| Compound | Space group | System | Method | Remark | Result |
|---|---|---|---|---|---|
| zirconium disilicide (ZrSi2) | Cmcm, No. 63 | Cr(i) diffusion, axes c < a < b | r²SCAN | - | Bader charge of Cr (in the lowest state) -0.13 e; magnetic moment of Cr (in the lowest state) 0 μB; relaxation volume (in the lowest state) 13.8 Å³; shortest Cr-Si distance (in the lowest state) 2.24 Å; shortest Cr-Zr distance (in the lowest state) 2.87 Å |
| a-In-Zn-O (cation ratio In:Zn = 1:5) | - | Zn atom (bonded to 4 O at 1.88 to 2.09 Å), defect-free, quenched sample 5 | r²SCAN | such values missed their lab check; a learned potential made the glass | quadrupole coupling C_Q of ⁶⁷Zn -24.7 MHz; field-gradient asymmetry η 0.49 |